r²SCAN gives NiIr4 [I4/m] a maximum atomic magnetic moment μ<sub>max</sub> of 0.71 μB, a magnetization of 0.21 T, a magnitude of the spin polarization at the Fermi level of 23 % and an E(lowest non-FM order) − E(FM) of 19 meV per magnetic atom.
r²SCAN predicts that TiTa<sub>6</sub>V<sub>12</sub>WS<sub>38</sub> [P1] (remark: the magnetic order is undecided) has a maximum atomic magnetic moment μ<sub>max</sub> of 1.73 μB, a magnetization of 0.14 T and an E(lowest non-FM order) − E(FM) of -2 meV per magnetic atom.
r²SCAN+U predicts that Sr2GeVO6 [I4/mmm] has a maximum atomic magnetic moment μ<sub>max</sub> of 0.78 μB, a magnetization of 0.00 T and an E(lowest non-FM order) − E(FM) of -7 meV per magnetic atom.
r²SCAN predicts that the manganese cobalt antimonide Mn<sub>4</sub>CoSb<sub>4</sub> [C2/m] has a maximum atomic magnetic moment μ<sub>max</sub> of 3.74 μB, a magnetization of 1.04 T, a magnitude of the spin polarization at the Fermi level of 35 % and an E(lowest non-FM order) − E(FM) of 23.7 meV per magnetic atom.
r²SCAN gives Cu2NiAlS4 [I-4] a maximum atomic magnetic moment μ<sub>max</sub> of 1.31 μB, a magnetization of 0.00 T and an E(lowest non-FM order) − E(FM) of -59 meV per magnetic atom.
r²SCAN+U gives the copper chromium molybdenum oxide CuCrMo<sub>2</sub>O<sub>8</sub> [P-1] a maximum atomic magnetic moment μ<sub>max</sub> of 2.37 μB, a magnetization of 0.00 T and an E(lowest non-FM order) − E(FM) of -4 meV per magnetic atom.
r²SCAN predicts that Ca5YGe3 [Pnma] has a maximum atomic magnetic moment μ<sub>max</sub> of 0.12 μB, a magnetization of 0.05 T and a magnitude of the spin polarization at the Fermi level of 86 %.
r²SCAN predicts that the strontium silver oxide Sr<sub>15</sub>Ag<sub>4</sub>O<sub>24</sub> [P2] has a maximum atomic magnetic moment μ<sub>max</sub> of 0.27 μB, a magnetization of 0.00 T and an E(lowest non-FM order) − E(FM) of -1.2 meV per magnetic atom.